Calculated properties

Within PET-OMat-S (machine-learned potential), AuCu4Ag2In2 (No. 12) is found to have a ΔH_f of 0.0 eV atom⁻¹.
Within r²SCAN+SOC, Sc5In4Ga (P4/mmm) is found to have an average DOS within approximately ±0.4 eV of the Fermi level of 0.780 states/eV per atom.